Calculated properties

mBEEF gives neutral antisite Pt on the Al sublattice (Pt_Al) (next to 1 Cu and 3 Pt) in PtCuAl4 in C2/m (36-atom supercell, referenced to the pure elements) (remark: doubtful: it includes the strain energy of another functional's geometry) a formation energy of 0.7 eV. DD-RSH-CAM gives a neutral Na vacancy (site 2 of 2) in Na2LiScCl6 in R3 (40-atom cell) a net spin moment of the cell of 1 μB and a largest spin moment on one atom of 0.137 μB. HSE06+D3 gives Zn8Te3Se5 in Cm a mean electron effective mass of 0.21 electron masses. DFT-PBEsol gives the (110) face of InGaBi2 in C2/m (thickness t = 4.3 Å) a surface energy of 0.4 J/m².